Q: What does r²SCAN+rVV10 give for triclinic C16H11NO3 (P-1)?
A: The number of electrons in occupied 2p states per C atom is 2.7, the centre of gravity of the occupied C 2p states with respect to the top of the valence band is -4.92 eV, the number of electrons in occupied 1s states per H atom is 0.7, the centre of gravity of the occupied H 1s states with respect to the top of the valence band is -5.94 eV, the number of electrons in occupied 2p states per O atom is 4.5 and the centre of gravity of the occupied O 2p states with respect to the top of the valence band is -3.85 eV.

Q: What does r²SCAN+rVV10 give for rhombohedral La8P3NSe4 (R-3m)?
A: The Fermi-level DOS projected onto La 5d orbitals (per eV per La atom) is 0.55, the Fermi-level DOS projected onto La 4f orbitals (per eV per La atom) is 0.081, the Fermi-level DOS projected onto P 3p orbitals (per eV per P atom) is 0.056, the Fermi-level DOS projected onto N 2p orbitals (per eV per N atom) is 0.036 and the Fermi-level DOS projected onto Se 4p orbitals (per eV per Se atom) is 0.058.

Q: What does DFT-r2SCAN give for MnNiPdPt (Pmmm)?
A: The bare Drude plasma energy is 5.92 eV, the minimum unscreened plasma energy over polarizations is 5.86 eV, the fraction of incident sunlight absorbed by an opaque specimen is 37 %, the light transmittance τv of a 10 nm layer is 17 %, the hyperbolic bandwidth is 0.00 eV and the mean interband ε″ (800–2500 nm) is 30.

Task: estimate the DFT-r2SCAN result for triclinic Ni2RhS4 (P-1).
Answer: stiffness coefficient c11 205 GPa, stiffness coefficient c12 82.8 GPa, stiffness coefficient c13 80.5 GPa, stiffness coefficient c22 181 GPa, stiffness coefficient c23 70.5 GPa and stiffness coefficient c33 130 GPa

Q: What does r²SCAN+rVV10 give for monoclinic Y6BiSb2As3 (C2/m)?
A: The formation energy from the elements is -1.55 eV per atom.

Task: estimate the DFT-r2SCAN result for rhombohedral La2Ni3Ru (R-3m).
Answer: volume-normalized absorption cross section of a small nanosphere in water (400–700 nm) 11 μm²/μm³ and volume-normalized absorption cross section of a small nanosphere in water (700–1350 nm) 3.4 μm²/μm³

Q: What does r²SCAN+rVV10 give for triclinic Bi2AuF12 (P-1)?
A: The bulk modulus K is 21 GPa.

Q: What does r²SCAN+U+rVV10 give for orthorhombic MnBr2Cl (Pnna)?
A: The plasma frequency ωp is 0.85 eV, the root-mean-square Fermi velocity is 1.39 ×10⁵ m/s, the resistivity–mean free path product (ρλ) is 104 ×10⁻¹⁶ Ω m², the lowest plasma frequency ωp is 0.59 eV, the largest principal plasma frequency is 1.12 eV and the best-axis ρλ is 69.9 ×10⁻¹⁶ Ω m².

Q: What does DFT-r2SCAN give for rhombohedral BaZn(CO3)2 (R-3)?
A: The bulk modulus K is 81 GPa.

Q: What does r²SCAN+U+rVV10 give for monoclinic Co3TeO8 (C2/c)?
A: The volume is 10.6 Å3/atom.

Q: What does DFT-r2SCAN give for trigonal Co7Se8 (P3121)?
A: The net magnetization is 0.00 μB/atom.

Task: estimate the r²SCAN shifted to the HSE06 gap result for SrZr4(PO4)6 (R-3).
Answer: n⊥c (λ = 589 nm) 1.67 and c-axis refractive index at 589 nm 1.69

Q: What does DFT-r2SCAN give for tetragonal BaPd2O4 (I41/a)?
A: The magnetic moment at the Pd site is 0.44 μ_B and the magnetic moment at the O site is 0.22 μ_B.

Task: estimate the DFT-r2SCAN result for CuTh2(PO4)3 (C2/c).
Answer: Pugh ratio (K/G) 2.89, compressional wave velocity 5.57 km s⁻¹, speed of sound (transverse waves) 2.71 km s⁻¹, average sound velocity 3.04 km s⁻¹, Debye temperature (ΘD) 377 K and κL,min 1.1 W m-1 K-1

Q: What does DFT-r2SCAN give for monoclinic Au12In5Ga2 (C2/m)?
A: The Bader partial charge averaged over Au sites is -0.46 e, the Bader partial charge averaged over In sites is 0.82 e and the Bader partial charge averaged over Ga sites is 0.75 e.

Q: What does r²SCAN+rVV10 give for monoclinic CsAuCl4 (C2/c)?
A: The stiffness coefficient c44 is 7.7 GPa, the stiffness coefficient c55 is 2.6 GPa, the stiffness coefficient c66 is 5.9 GPa, the stiffness coefficient c15 is -4.2 GPa, the stiffness coefficient c25 is -0.9 GPa and the stiffness coefficient c35 is 0.4 GPa.